{"formula": "Nb4Pt", "sg": "R-3m", "xc": "r2SCAN+SOC", "cell volume per atom [A^3/atom]": 17.3}